We ran rev-vdW-DF2 on NiGa2S4 (C2/m) and found that its DOS within ~0.4 eV of EF is 0.275 states/eV per atom and its largest single-site spin moment (m_max) is 1.017 μ_B.
We ran PBEsol+SOC on Mn₅Al₆ (#71) and found that its DOS within ~0.4 eV of EF is 0.730 states/eV per atom, its largest single-site spin moment (m_max) is 2.503 μ_B and its largest single-atom μ_orb (magnitude) is 0.035 μ_B.
We ran DFT (LDA) on CaNiOS (#36) and found that its DOS within ~0.4 eV of EF is 0.871 states/eV per atom.
We ran DFT-HSE06 on Fe₇Pt₉ (#139) (remark: not the ground state) and found that its DOS within ~0.4 eV of EF is 0.283 states/eV per atom, its spin polarisation of the electronic states near the Fermi level is 6.92 % and its largest single-site spin moment (m_max) is 3.620 μ_B.
When MoCoSi₄ (#166) is calculated with DFT-r2SCAN, the DOS within ~0.4 eV of EF is 0.346 states/eV per atom.
We ran HSE06+D3(BJ) on SnPt3Te8 (P-3m1) and found that its DOS within ~0.4 eV of EF is 0.276 states/eV per atom.
We ran DFT-PBEsol on Sc8Cd3Ag (C2/m) (+1.12% shear strain between [010] and [100]) and found that its DOS within ~0.4 eV of EF is 1.389 states/eV per atom, its strain-induced change in total energy is 0.182 meV atom⁻¹ and its shear stress is 0.272 GPa.
We ran SOGGA on Ni₅Cu₇ (#156) and found that its DOS within ~0.4 eV of EF is 0.936 states/eV per atom, its spin polarisation of the electronic states near the Fermi level is -1.44 % and its largest single-site spin moment (m_max) is 0.473 μ_B.
We ran PBEsol+SOC on NpCu₄Al₈ (#139) (remark: doubtful) and found that its DOS within ~0.4 eV of EF is 0.782 states/eV per atom and its largest single-site spin moment (m_max) is 0.012 μ_B.
When TaV₂Rh₃Ni₆ (#12) (+3% isotropic strain within the (100) plane) is calculated with HISS, the DOS within ~0.4 eV of EF is 0.420 states/eV per atom.
We ran v2-sregTM on FeCo₃Pt₄Ni₆ (#6) and found that its DOS within ~0.4 eV of EF is 1.067 states/eV per atom, its spin polarisation of the electronic states near the Fermi level is -66.60 % and its largest single-site spin moment (m_max) is 2.958 μ_B.
When CoIr₂Ni₃Si₆ (#99) is calculated with vdW-DF2, the DOS within ~0.4 eV of EF is 0.555 states/eV per atom.